| Crystal | Symmetry | Case | Theory | Remark | Computed band-gap energy [eV] |
|---|---|---|---|---|---|
| Sc₂Ti₂Ni₈AlGa₃ | #8 | - | DFT-HSE06 | - | 0.00 |
| SrMg₂Zn₂ | #139 | - | DFT-HSE06 | - | 0.00 |
| VAlO₃(100) slab | #11 | slab thickness = 9.8 Å | DFT-HSE06 | not the ground state | 2.58 |
| Al2SnTe | I-42d | - | TASK | - | 1.97 |